Simulation summary

Within GGA-PBE, ordered Sn₀.₃₇₅Ge₀.₆₂₅ (space group #156) is found to have a theoretical bandgap of 0.00 eV.
KAgTa2O6 (space group R32) was studied in HSE06@PBE, where its theoretical bandgap equals 3.97 eV.